Compound  Symmetry  System  expt.  Functional  Result
Ru3Au5  C2/m  -  -  r²SCAN  crystal density 16.66 g cm⁻³; E_hull (compound itself excluded from the hull) 40 meV atom⁻¹; cohesive energy 4.46 eV per atom; DOS(E_F) 0.49 per eV per atom
Pa2CoAl3  P63/mmc  -  -  r²SCAN  crystal density 9.13 g cm⁻³; E_hull (compound itself excluded from the hull) 69 meV atom⁻¹; cohesive energy 5.04 eV per atom; DOS(E_F) 0.65 per eV per atom
Li2HgSnSe4  Pmn21  -  density = 5.219 g/cm³ (single crystal, calculated from X-ray cell)  r2SCAN+rVV10  crystal density 5.20 g cm⁻³; E_hull (compound itself excluded from the hull) -12 meV atom⁻¹; cohesive energy 3.07 eV per atom
Mn3Ni  P-4m2  -  -  r²SCAN  crystal density 7.12 g cm⁻³; E_hull (compound itself excluded from the hull) 30 meV atom⁻¹; cohesive energy 3.70 eV per atom; DOS(E_F) 0.69 per eV per atom
MgGe2Se5  I4/mmm  -  -  r2SCAN+rVV10  crystal density 5.45 g cm⁻³; E_hull (compound itself excluded from the hull) 194 meV atom⁻¹; cohesive energy 3.34 eV per atom; DOS(E_F) 0.36 per eV per atom
NiSbO3  R-3  -  -  r2SCAN+U  crystal density 6.99 g cm⁻³; E_hull (compound itself excluded from the hull) 240 meV atom⁻¹
ReRuIr2  P-6m2  -  -  r²SCAN  crystal density 19.77 g cm⁻³; E_hull (compound itself excluded from the hull) 65 meV atom⁻¹; cohesive energy 7.15 eV per atom; DOS(E_F) 0.69 per eV per atom
NdCoSi  I41md  -  -  r²SCAN  crystal density 6.50 g cm⁻³; E_hull (compound itself excluded from the hull) 139 meV atom⁻¹; DOS(E_F) 0.50 per eV per atom
Ta5Si4  Pnma  -  -  r²SCAN  crystal density 12.08 g cm⁻³; E_hull (compound itself excluded from the hull) 100 meV atom⁻¹; cohesive energy 7.01 eV per atom; DOS(E_F) 0.49 per eV per atom
CuS  P-3m1  -  CuS (P63/mmc): cohesive energy = 668 kJ/mol (heats of formation); CuS (hexagonal, P63/mmc): density = 4.68 g/cm³ (293 K)  r2SCAN+rVV10  crystal density 4.79 g cm⁻³; cohesive energy 3.89 eV per atom; DOS(E_F) 0.552 per eV per atom
Hf2SiN4  Pca21  -  -  r²SCAN  crystal density 8.65 g cm⁻³; E_hull (compound itself excluded from the hull) 7 meV atom⁻¹; cohesive energy 6.89 eV per atom
FeNiAs  P4/nmm  no spin  -  r²SCAN  crystal density 8.53 g cm⁻³; cohesive energy 3.97 eV per atom; DOS(E_F) 1.997 per eV per atom